GGA-PBEsol predicts that Na4TaNb3N8 [P-4, #81] has a mean electron mass of 0.66 electron masses.
HSE06 hybrid DFT predicts that TeS2 [P41212, #92] has a calculated smallest direct gap of 1.947 eV and a median energy of the optical transitions of 3.944 eV.
SevenNet-l3i5 (machine-learned potential) gives CsCrP2S7 [C2, #5] an energy of formation of -0.6 eV per atom.
PET-OMat-S (machine-learned potential) predicts that NiAg3Cu4 [Pmm2, #25] (remark: without LO-TO splitting) has a top optical phonon of 216 cm⁻¹.
r2SCAN0 predicts that Ba2TiSnO6 [P4/mmm] (P4/mmm order with 67% unlike pairs) has a calculated band gap of 5.2 eV.
PET-OMAD-S (machine-learned potential) predicts that ScV2Si4 [I4/mmm, #139] (at 8 GPa) has a volume of 13 Å³ per atom.
LDA+U predicts that ScAgCu2F8 [I-4, #82] ((001) in-plane biaxial strain of +3.6%) has a net moment of 0.2 μB per atom.
GGA-PBEsol predicts that AgCd2GaTe4 [I-42m, #121] has a hole mass (harmonic mean over directions) of 0.129 m_e.
GGA-PBEsol gives In5GaAs3Sb3 [Pmm2, #25] a volume of 30 Å³ per atom.
rVV10 gives C8H8N2O2 [C2/c, #15] (at 4.5 GPa) (remark: doubtful) a hole mass (harmonic mean over directions) of 2.357 m_e.
DD-r2SCANH predicts that C14H12O8S4 [P-1, #2] (at 3 GPa) has a calculated smallest direct gap of 2.359 eV.
GGA-PBEsol predicts that K2CuAuF6 [I4/mmm, #139] has an energy of formation of -1.9 eV per atom.